MnFeCo2Ni6 (space group P21/m); HISS; magnetization M 1.59 μB per atom
NiVO4 (space group P2/c, no. 13), -2.25% strain applied along the [010] axis; DFT (r2SCAN); magnetization M 0.17 μB per atom